Simulation summary

Compound & Symmetry & measured & Theory & Result \\
\hline
ordered GaAs$_{0.25}$Sb$_{0.75}$ & Pmm2 & GaAs0.25Sb0.75 (alloy, F-43m): band gap = 0.68 eV (polycrystal, 300 K, optical) & r²SCAN & theoretical smallest direct gap 0.271 eV \\
Al4 Lu1 Nb1 & F$\bar{4}$3m & - & HSE & longitudinal speed of sound in a polycrystal 6.314 km/s; transverse speed of sound in a polycrystal 3.918 km/s; elastic Debye temperature 496.9 K \\